{"formula": "orthorhombic tritantalum pentanitride", "case": "silver at the tantalum position, on the 8f site with 6 N neighbours at a mean 2.09 Å", "xc": "r2SCAN", "remark": "the spin is unsure", "unpaired-electron count n_unp at a net charge of +4": 0.0, "unpaired-electron count n_unp at a net charge of +2": 0.0, "unpaired-electron count n_unp at a net charge of -3": 1, "unpaired-electron count n_unp at a net charge of -4": 0.0, "Ag local moment for q = -3 (PAW sphere) [μ_B]": 0.29}
{"formula": "HfZrO4", "sg": "P21", "case": "Pt on Hf's site, an ordered alloy", "xc": "r2SCAN", "remark": "the spin is unsure", "unpaired-electron count n_unp at a net charge of +2": 2, "unpaired-electron count n_unp at a net charge of +1": 1, "unpaired-electron count n_unp at a net charge of 0": 0.0, "unpaired-electron count n_unp at a net charge of -1": 1, "unpaired-electron count n_unp at a net charge of -2": 0.0, "unpaired-electron count n_unp at a net charge of -4": 0.0}
{"formula": "In3AlAs4", "sg": "P-43m", "case": "Bi on Al's site, an ordered alloy", "xc": "r²SCAN+rVV10", "unpaired-electron count n_unp at a net charge of +2": 0.0, "unpaired-electron count n_unp at a net charge of +1": 1, "unpaired-electron count n_unp at a net charge of 0": 0.0, "Bi local moment for q = +1 (PAW sphere) [μ_B]": -0.01}
{"formula": "Al2SbAs", "sg": "P-4m2", "case": "interstitial Mo, an ordered alloy", "xc": "r²SCAN+rVV10", "remark": "the spin is unsure; a lower state may be missing", "unpaired-electron count n_unp at a net charge of +2": 2, "unpaired-electron count n_unp at a net charge of +1": 1, "unpaired-electron count n_unp at a net charge of 0": 0.0, "Mo local moment for q = +2 (PAW sphere) [μ_B]": 1.47, "Mo local moment for q = +1 (PAW sphere) [μ_B]": 0.76}